Calculated properties

[ωB97X-D3(BJ)] exchange reaction PtH2F4(g) + SiH4(g) → PtH3F3(g) + SiH3F(g): Si-F distance (new bond, second product) = 1.61 angstrom, Mayer's bond order for the new silicon-fluorine bond in the second-listed product = 1.06, q_Hirshfeld(Si) in product 2 = 0.43 e
[B3LYP-D4/C-PCM] first transition state in the aqueous cleavage of the Si-F bond of Si(OH)3-F by OH⁻, 4 further explicit waters, etchant at 1 mol/L, associative path; at this point: Si-O forms and 2 H transfers: interatomic distance r(Si-F) for the bond to the departing group = 1.672 angstrom, imag. freq. (abs. value) = 135 cm-1, Si···O distance for the bond being formed = 2.110 angstrom, forming bond–leaving group bond angle = 177 °
[ωB97X-D3(BJ)] gas-phase ligand-exchange TS for GaF3 + SiCl(CH3)3 → GaClF2 + SiF(CH3)3, on the singlet surface: incipient Si–F bond distance = 2.03 angstrom, forming-bond Si-F Mayer BO = 0.41
[ωB97X-D3(BJ)] the product complex of the gas-phase ligand exchange TaHF4 + SiH4 → TaH2F3 + SiH3F, singlet: Si-F internuclear distance for the bond formed in going from reactants to products = 1.65 angstrom, silicon-fluorine bond order from Mayer analysis for the bond that the reaction forms = 0.88